DFT-r2SCAN gives PdZn8 (I4/mmm) a mean Bader charge (Pd) of -0.63 e and a mean Bader charge (Zn) of 0.08 e.

DFT-r2SCAN predicts that CaF6Rh (C2/m, monoclinic) has an electrons per atom (filled shells, Rh 4d) of 6.6, a band centre from the valence band top (filled shells, Rh 4d) of -3.31 eV, an electrons per atom (filled shells, F 2p) of 5.6 and a band centre from the valence band top (filled shells, F 2p) of -3.64 eV.

r²SCAN+SOC predicts that Cl4Cs2I2Pt (I4/mmm, tetragonal) has a valence spin splitting of 0.00 meV, a valence spin splitting coefficient α of 0.00 eV Å, a conduction spin splitting of 0.00 meV and a conduction spin splitting coefficient α of 0.00 eV Å.

r²SCAN+rVV10 predicts that I2OsTh2 (R-3m, rhombohedral) has an electrons per atom (filled shells, I 5p) of 5.2 and a band centre from the Fermi level (filled shells, I 5p) of -3.57 eV.

r²SCAN+rVV10 shifted to the HSE06 gap predicts that Cs4MnS4 (P42/nmc) has a refractive index at long wavelengths of 2.13, an electronic permittivity of 4.55, a refractive index at 589 nm of 2.19, a birefringence at long wavelengths of 0.154, a birefringence at 589 nm of 0.550 and an onset of direct absorption at 1 per μm of 1.08 eV.

DFT-r2SCAN gives AgO5VZr (C2/c, monoclinic) an electrons per atom (filled shells, Ag 4d) of 9.9, a band centre from the valence band top (filled shells, Ag 4d) of -1.35 eV, an electrons per atom (filled shells, Zr 4d) of 1.7, a band centre from the valence band top (filled shells, Zr 4d) of -3.87 eV, an electrons per atom (filled shells, V 3d) of 2.9 and a band centre from the valence band top (filled shells, V 3d) of -4.36 eV.

r²SCAN+rVV10 predicts that K2Mg3Br8 (C2/m) has an energy above hull of 32 meV/atom, a cohesive energy of 3.25 eV/atom and a density of 3.28 g/cm³.

DFT-r2SCAN predicts that CuPt6Rh2 (C2/m, monoclinic) has a states at the Fermi level of 1.15 per eV per atom.

DFT-r2SCAN predicts that K4LaNp3O12 (Im-3m, cubic) has an effective density of valence states at 300 K of 4.7e+20 per cm³, a distance to the next valence band of its spin of 0.42 eV and a distance to the valence top of the other spin of 1.31 eV.

r²SCAN+SOC gives CaLa2Ta2N6 (I4/mmm) a valence spin splitting of 0.00 meV, a valence spin splitting coefficient α of 0.00 eV Å, a conduction spin splitting of 0.00 meV and a conduction spin splitting coefficient α of 0.00 eV Å.

r²SCAN+rVV10 shifted to the HSE06 gap predicts that Br6KNaNb (P-31c, trigonal) has a refractive index at long wavelengths of 1.91, an electronic permittivity of 3.65, a refractive index at 589 nm of 1.88, a birefringence at long wavelengths of 0.043, a birefringence at 589 nm of 0.094 and an onset of direct absorption at 1 per μm of 1.59 eV.

DFT-r2SCAN gives Ti2Mn (I4/mmm) an absorption of a small sphere in water (400 to 700 nm) of 8.6 μm²/μm³ and an absorption of a small sphere in water (700 to 1350 nm) of 3.2 μm²/μm³.

r²SCAN+SOC predicts that WNi4Pt (F-43m) has an orbital moments (spins along a, W) of 0.015 μB and an orbital moments (spins along a, Ni) of 0.017 μB.

r²SCAN shifted to the HSE06 gap predicts that Bi2MgTiO6 (R3) has an onset of direct absorption at 1 per μm of 4.15 eV, a calculated onset above band gap of 0.13 eV, an onset of direct absorption at 10 per μm of 4.25 eV, a direct absorption at 589 nm of 0.00 per μm and an efficiency of an ideal solar cell 0.5 μm thick by direct absorption of 0.0 %.

r²SCAN+rVV10 predicts that HfSb4Sc3 (Cmmm, orthorhombic) has a band centre from the Fermi level (filled shells, Sb 5p) of -3.13 eV.

DFT-r2SCAN predicts that MgPt (P4/mmm, tetragonal) has a plasma frequency of 7.40 eV, a rms Fermi velocity of 13.0 ×10⁵ m/s, a resistivity times mean free path of 11.9 ×10⁻¹⁶ Ω m², a lowest plasma frequency of 7.01 eV, a highest plasma frequency of 8.14 eV and a resistivity times mean free path along best axis of 9.47 ×10⁻¹⁶ Ω m².

DFT-r2SCAN gives NbNi2Ti (P4/mmm, tetragonal) a wavelength (dip in reflectance) of 520 nm and a reflectance (dip in reflectance) of 45 %.

r²SCAN shifted to the HSE06 gap+SOC gives Li2TeI6 (R-3) a refractive index at 589 nm (across c) of 3.75 and a refractive index at 589 nm (along c) of 3.56.

DFT-r2SCAN gives Ca2Sr7 (P-62m, hexagonal) a nearest neighbours (Sr–Ca) of 4.00 Å and a nearest neighbours (Sr–Sr) of 4.14 Å.

DFT-r2SCAN gives Pu2TcH6 (Fm-3m) a states at Fermi level with spin-orbit coupling of 0.66 per eV per atom.

r²SCAN+rVV10 gives C4H10CaN2O5 (P-1, triclinic) a formation energy of -0.91 eV/atom.

DFT-r2SCAN predicts that RbNa4Ag3F12 (Im-3) has a states at the Fermi level of 0.76 per eV per atom.

DFT-r2SCAN predicts that As2MnNiSr (I-4m2, tetragonal) has a magnetisation of 0.36 T and a spin polarisation at Fermi level of 72 %.

DFT-r2SCAN predicts that CeNiP (P63/mmc) has a permittivity at 633 nm (ε1) of 4.5 and a permittivity at 633 nm (ε2) of 16.